Na₃NO₃Se (No. 161) by HSE06 → theoretical energy gap 4.1 eV